Calculated properties

compound; symmetry; system; method; remark; result
mono-H-terminated Si(100)-(2×1) (one H bonded to each dimer atom); -; "etch step (*Ge)(*Si)(*SiH)SiH + H(g) → (*Ge)(*SiH)SiH2 + *Si• (H• breaking the Si-Si back bond; Ge in place of one of the site's Si neighbours), 1.18 nm² surface cell"; r2SCAN+rVV10; not checked against measurements; reaction energy (from the separated reactants to the product) -1.02 eV
atomic H adsorbed on W(110), with half a layer of O in threefold hollows (2×1); -; coverage 0.88 per nm²; rev-vdW-DF2; -; shortest bond from adsorbate H to surface W 1.87 Å
rutile SnO2; P42/mnm; vacancy of O next to a vacancy of Sn, charge -1, spin 1/2, about C1 symmetry, nucleus: Sn with 6 O at 2.02 to 2.08 Å, 3.93 Å from the atom with the most spin; HSE06; -; net spin on the atom (in its Voronoi cell) 0.000 electrons
amorphous multicomponent oxide with In, Ga and Zn cations in a mole ratio of 1:2:1; -; O atom (neighbours Ga at 1.83 Å (which has 5 O), Zn at 1.86 Å (4 O), Zn at 2.00 Å (5 O)), non-defective cell, melt-quench realization 4, spectrum broadened by 1 eV, photon energies calibrated using the experimental ZnO peak; r2SCAN with a full core hole; "not checked against measurements; a learned potential made the glass"; "peak cross-section of the O K-edge absorption (1st of 3 peaks) 1.06 Mb; peak cross-section of the O K-edge absorption (2nd of 3 peaks) 1.04 Mb; peak cross-section of the O K-edge absorption (3rd of 3 peaks) 0.55 Mb"